compound & symmetry & case & theory & remark & result \\
\hline
an isolated pair of neutral Mg and Pb atoms & - & lowest electronic state found, head-on collision, by centre-of-mass energy & scalar-relativistic LDA & not checked against measurements & classical turning point at 300 eV 0.808 Å; classical turning point at 1000 eV 0.565 Å; classical turning point at 3000 eV 0.3913 Å \\
isolated system of one neutral fluorine atom and one neutral bromine atom & - & lowest electronic state found, classical scattering by the repulsive part of the potential, Br striking F at rest, by laboratory energy & scalar-relativistic r2SCAN & not checked against measurements & nuclear stopping cross section at 521 eV 421 eV Å²; nuclear stopping cross section at 1562 eV 780 eV Å²; nuclear stopping cross section at 5206 eV 1250 eV Å²; nuclear stopping cross section at 15617 eV 1680 eV Å² \\
clean RuAl(110) surface & - & Si atom (in C4H12N2Si; bonded to 2 N, and to 2 Ru and Al of the surface) of reacted SiH2(NMe2)2 (split into C4H12N2Si (on Al and Ru) and 2 × H (on Ru)), coverage 1.00 per nm² & RPBE ΔSCF on r2SCAN+rVV10 geometries & its lab check passed, but had no case like this; other products may be lower & Si 2p3/2 XPS peak position on a Fermi-referenced binding-energy scale calibrated with one measured line 100.05 eV \\
SrAu2Ga2 & P4/nmm & r2SCAN structure & r2SCAN + spin-orbit coupling + Boltzmann transport with a constant relaxation time & the same calculation in r2SCAN missed its lab check on Hall coefficients for a constant mean free path; the mean Hall coefficient's sign depends on the scattering that is assumed; so anisotropic that a polycrystal's value can lie far from the mean & initial slope dρ_H/dB of the ordinary Hall resistivity for B ∥ a at 295 K (negative if electron-like) 0.293 ×10⁻¹⁰ m³/C; 295 K low-field ordinary Hall coefficient (B along c, electrons negative, holes positive) -1.22 ×10⁻¹⁰ m³/C; 295 K ordinary Hall coeff. (low field, avg. over directions, − for electrons, + for holes) -0.211 ×10⁻¹⁰ m³/C \\
the gas-phase dissociative ionization e⁻ + WOF4 → WOF3 + F⁺ + 2 e⁻ & - & - & B2GP-PLYP-D3(BJ)//ωB97X-D3(BJ) & not checked against measurements & thermodynamic threshold energy at 0 K 22.96 eV \\
an α-In2Se3-type monolayer of Ga2Se3 & - & at +4% biaxial strain, in a form with sixfold metals and the middle anion centred (AbCaB), on the polar form's lattice & r2SCAN+rVV10 & not checked against measurements & relative energy with respect to the polar structure 642.71 meV per 5-atom cell \\
Ge(111) with a monolayer of H (one on each outermost Ge atom) & - & etch step (*Ge)2GeF2 + HF(g) + NH3(g) → (*Ge)GeF3 + *GeH + NH3(g) (HF breaking the Ge-Ge back bond, with NH3 as the proton's relay; once the site has reacted with 1 HF), 1.25 nm² cell & rev-vdW-DF2//r2SCAN+rVV10 & not checked against measurements & total adsorption energy of the two co-adsorbed reactants (negative for exothermic adsorption) -1.08 eV; relative energy of the separated products (separated reactants = 0) 0.02 eV; E(adsorbed products) − E(separated reactants) -0.26 eV; desorption energy E_des of the volatile product 0.28 eV \\
gas-phase reaction Ir(C5Me5)(CO)2 + H2 → IrH(CO)2 + C5Me5H & - & - & transition-state theory on PBE0-D3(BJ) & not checked against measurements; the saddle lies below the separated products; oxidative addition wasn't searched & lg(k′/s⁻¹) at 200 °C and 100 Pa coreactant partial pressure, pseudo-first-order -12.9; lg(k′/s⁻¹) at 300 °C and 100 Pa coreactant partial pressure, pseudo-first-order -9.2; lg(k′/s⁻¹) at 400 °C and 100 Pa coreactant partial pressure, pseudo-first-order -7.3 \\